MS2 predicts that a (001)-oriented film of SiO$_2$ (thickness ≈ 9 Å, Se substituted for the outermost O) has an electron affinity (EA) of 3.90 eV.